First-principles data

Compound & Symmetry & Case & Theory & Result \\
\hline
BaTiS₄ & C2/c & - & PET-MAD-S 1.6 (machine-learned potential) & wavenumber of the lowest-lying optical phonon at the Brillouin zone centre (negative if imaginary) 49.76 cm-1 \\
C15 TiCo₂ & - & germanium atom occupying a titanium lattice site, 1 in 8 & HSE06 & electronic DOS in a window of about ±0.4 eV centered on the Fermi energy 0.492 states/eV per atom; spin polarization around the Fermi energy -5.75 %; net magnetic moment of the simulation cell (spin only) 17.57 μ_B; maximum local spin moment 1.914 μ_B \\